Calculated properties

r2SCAN+rVV10 run on (0 0 1)-oriented Sr5Bi2O2 surface (P4/mmm), terminated by a half-occupied layer of Bi over 2 Sr finished: Bi surface-atom displacement along the outward normal, referenced to the slab center = -0.06 Å
DFT-r2SCAN run on (1 0 0)-oriented Sr2CeO4 surface (Pbam), terminated by O over O and Sr finished: offset of occupied surface levels above the VB edge = 0.23 eV, direction-averaged surface stress (tensile positive) = -0.2 N/m
r2SCAN with HSE06 band edges run on La2Si2O7 (P1), Si(i) (remark: further charges may be stable) finished: number of unpaired electrons (q = +4) = 0.00, number of unpaired electrons (q = +2) = 0.00, number of unpaired electrons (q = +1) = 1, number of unpaired electrons (q = 0) = 0.00
DFT-r2SCAN run on (1 0 0)-oriented Cd2Si2AsP3 surface (C2), terminated by a half-occupied layer of P over CdSi, from the bulk band edges finished: VBM depth below vacuum = 5.75 eV
DFT-r2SCAN run on (0 1 0)-oriented Gd3GaO6 surface (Cmc21), terminated by 2 O over O and 3 Gd finished: surface energy γ = 1.68 J/m^2
DFT-r2SCAN run on YPd2Ge2 (I4/mmm), (103) surface, ending in Pd over Ge finished: direction-averaged surface stress (tensile positive) = 1.5 N/m
DFT-r2SCAN run on NbRh (P2/m), (10-1) surface, ending in Nb over Rh finished: WF = 4.59 eV
DFT-HSE06 run on (1 0 0)-oriented In3GaSb4 surface (P-43m), terminated by a half-occupied layer of In over 2 Sb, from the bulk band edges finished: conduction band minimum below the vacuum level = 4.12 eV
DFT-r2SCAN run on Ca5Ir3O12 (P-62m), dilute Y impurity (remark: it replaces Ca) finished: solution enthalpy at the solid solubility limit = 0.08 eV, change in volume on solute incorporation = -1.1 Å³ per solute atom
r2SCAN+rVV10 with HSE06 band edges run on K3AlP2 (P-1), Mg(Al), 2i site at (0.35, 0.22, 0.57), under the growth conditions most favorable for the defect (remark: further charges may be stable) finished: ΔHf (EF = E_VBM + Eg/2) = 0.39 eV
r2SCAN with HSE06 band edges run on ε-Ag2V4O11 (C2/m), interstitial H, in equilibrium with the phases into which the crystal would decompose finished: ΔHf (EF = E_VBM + Eg/2) = -0.27 eV
DFT-HSE06 run on (3 1 0)-oriented Bi2TiO5 surface (Cmc21), terminated by O over O, from the bulk band edges finished: conduction band minimum below the vacuum level = 3.76 eV